Computed values

| compound | case | functional | remark | result |
|---|---|---|---|---|
| amorphous SiO₂ surface with an OH density of 4.1 nm⁻² | MoOCl4 adsorbed on a full inhibitor layer of trimethoxy(propyl)silane (bound by Si(nPr)(OMe)3 + H* → SiC5H13O2* + CH4O; 2.8 per nm²), 1.45 nm² supercell, gas pressure 10 Pa | transition-state theory on optB88-vdW//r2SCAN+rVV10 | not checked against measurements; one patch of a glass that a learned potential made; the slab has a lower form; with estimated vibrations | log10 of the equilibrium fractional coverage by the intact molecule, ignoring reactions (400 °C) -8.6 |
| amorphous Al₂O₃ surface with an OH density of 7.2 nm⁻² | dicarbonyl(methylcyclopentadienyl)(nitrosyl)molybdenum adsorbed on a full inhibitor layer of bis(dimethylamino)dimethylsilane (bound by SiMe2(NMe2)2 + H* → SiC4H12N* + C2H7N; 1.8 per nm²), 1.11 nm² supercell, gas pressure 10 Pa | transition-state theory on optB88-vdW//r2SCAN+rVV10 | not checked against measurements; one patch of a glass that a learned potential made; the slab has a lower form; with estimated vibrations | log10 of the equilibrium fractional coverage by the intact molecule, ignoring reactions (250 °C) -6.8 |